Calculations on a surface C atom (bonded to 3 H, and to C of the adsorbate; 0.2 Å below the adsorbate-free surface's top heavy atom) beside reacted acetic acid (turned into C3H7O2 (with CH3 from the slab, on Si)) on α-cristobalite SiO₂ (101) with a trimethylsiloxy grafting density of 2.4 nm⁻² and a surface OH density of 2.4 nm⁻² (0.61 nm⁻² coverage) with r²SCAN ΔSCF on r²SCAN+rVV10 geometries (remark: its lab check passed, but had no case like this; one of several forms of this termination; other products may be lower) yield a C 1s BE (vs. E_vac of the adsorbate-free surface, one-point calibration to experiment) of 289.76 eV.